Computed values

hexagonal RhFeO<sub>3</sub> in P6<sub>3</sub>/mmc, no. 194; r2SCAN+U; theoretical min. direct gap 0.74 eV
rhombohedral Sb in R-3m, no. 166; r2SCAN+D4; theoretical band-gap energy 0.00 eV; vs expt.: Sb (amorphous): band gap 0.1 eV